Computed values

At the r²SCAN+rVV10 level, the clean InP(110) surface with an adsorbed Bi_5 cluster (lowest-energy 2D structure, lying flat) (remark: may include a change of the surface itself) shows a minimum Bi-Bi interatomic distance in the cluster of 3.06 Å, a nearest-neighbor distance to a surface P atom of 2.62 Å, a cluster net charge from Bader analysis of 0.54 e, a net spin magnetization of the cluster by Hirshfeld partitioning of 0.9 Bohr magnetons and an adhesion energy of the cluster to the support, without cluster relaxation energy (positive = attractive) of 7.36 eV.